Computed values

Formula & Case & Theory & Remark & Result \\
\hline
a Ga vacancy near the interface of Al2SiO5 on GaN(0001) & 4.1 Å into the GaN from interface 2, the N face, (000-1), of GaN against Al2SiO5, at a site bonded to 4 N & HSE06 hybrid DFT & one site in one model; a metastable level; the defect moves or rebonds away from this site; not converged with the cell's size; this method missed its lab check; includes rebonding & optical (vertical) defect level for charge +2 → +1, referenced to the valence band edge of GaN 2.78 eV; ionic relaxation energy in charge state +1 after a vertical transition from charge state +2 1.43 eV; optical (vertical) defect level for charge +1 → +2, referenced to the valence band edge of GaN 0.14 eV; ionic relaxation energy in charge state +2 after a vertical transition from charge state +1 1.22 eV; mass-weighted displacement ΔQ between charge states +2 and +1 15.2 amu^½ Å \\
N_O near the interface of the SiO2-capped polar faces of GaN & 5.8 Å into amorphous SiO2 from interface 1 (Ga face, (0001), of GaN), site bonded to 2 Si & HSE06 hybrid DFT & one site in one model; this method missed its lab check & optical (vertical) defect level for charge 0 → -1, referenced to the valence band edge of GaN 3.72 eV; ionic relaxation energy in charge state -1 after a vertical transition from charge state 0 1.07 eV; optical (vertical) defect level for charge -1 → 0, referenced to the valence band edge of GaN 1.39 eV; ionic relaxation energy in charge state 0 after a vertical transition from charge state -1 1.26 eV; mass-weighted displacement ΔQ between charge states 0 and -1 2.5 amu^½ Å \\
an O vacancy near the interface of HfO2 on GaN(0001) & 3.7 Å into the amorphous HfO2 from interface 1, the Ga face, (0001), of GaN against HfO2, at a site bonded to 3 Hf & HSE06 hybrid DFT & one site in one model; one charge is only metastable; the glass itself may hold the carrier; not converged with the cell's size; this method missed its lab check; includes rebonding & optical (vertical) defect level for charge 0 → +1, referenced to the valence band edge of GaN 2.46 eV; ionic relaxation energy in charge state +1 after a vertical transition from charge state 0 1.61 eV; mass-weighted displacement ΔQ between charge states +1 and 0 25.5 amu^½ Å \\
Ga vacancy point defect near the junction of GaN(0001) and Al0.5Ga0.5N lattice-coherent with it in the plane & 6.2 Å into the GaN from interface 1 (Ga-face (0001) GaN against Al0.5Ga0.5N), site bonded to 4 N & HSE06 hybrid DFT & one site in one model; a metastable level; the defect moves or rebonds away from this site; this method missed its lab check; includes rebonding & optical (vertical) defect level for charge +3 → +2, referenced to the valence band edge of GaN 2.17 eV; ionic relaxation energy in charge state +2 after a vertical transition from charge state +3 1.24 eV; optical (vertical) defect level for charge +2 → +3, referenced to the valence band edge of GaN -0.20 eV; ionic relaxation energy in charge state +3 after a vertical transition from charge state +2 1.13 eV; mass-weighted displacement ΔQ between charge states +3 and +2 13.5 amu^½ Å \\
a Ga vacancy near the interface of pseudomorphic Al0.25Ga0.75N on GaN(0001) & 3.5 Å into the Al0.25Ga0.75N from interface 2, the N face, (000-1), of GaN against Al0.25Ga0.75N, at a site bonded to 4 N & HSE06 hybrid DFT & one site in one model; this method missed its lab check & optical (vertical) defect level for charge -1 → -2, referenced to the valence band edge of GaN 2.32 eV; ionic relaxation energy in charge state -2 after a vertical transition from charge state -1 0.62 eV; optical (vertical) defect level for charge -2 → -1, referenced to the valence band edge of GaN 1.18 eV; ionic relaxation energy in charge state -1 after a vertical transition from charge state -2 0.52 eV; mass-weighted displacement ΔQ between charge states -1 and -2 1.6 amu^½ Å \\
N on O's site near the interface of Al2O3 on GaN(0001) & 4.6 Å into the amorphous Al2O3 from interface 2, the N face, (000-1), of GaN against Al2O3, at a site bonded to 3 Al & HSE06 hybrid DFT & one site in one model; this method missed its lab check; includes rebonding & optical (vertical) defect level for charge 0 → -1, referenced to the valence band edge of GaN 3.81 eV; ionic relaxation energy in charge state -1 after a vertical transition from charge state 0 2.10 eV; optical (vertical) defect level for charge -1 → 0, referenced to the valence band edge of GaN -0.07 eV; ionic relaxation energy in charge state 0 after a vertical transition from charge state -1 1.78 eV; mass-weighted displacement ΔQ between charge states 0 and -1 4.3 amu^½ Å \\
interstitial H near the Si3N4/GaN(1-100) interface & 2.2 Å deep on the GaN side of interface 2, q = +1 bonds to 1 N, q = -1 bonds to 3 Ga & HSE06 hybrid DFT & one site in one model; one charge is only metastable; its rebonding leaves an atom further out short of a bond; the defect moves or rebonds away from this site; the H stays a proton, with its electrons on the stack's own atoms; this method missed its lab check; includes rebonding & optical (vertical) defect level for charge 0 → +1, referenced to the valence band edge of GaN 2.22 eV; ionic relaxation energy in charge state +1 after a vertical transition from charge state 0 1.01 eV; mass-weighted displacement ΔQ between charge states +1 and 0 3.6 amu^½ Å \\